Computed values

According to r²SCAN, Na3BiSe4 in I-43m has a min. optical phonon freq. at Γ (imag. as negative) of 50.33 cm⁻¹.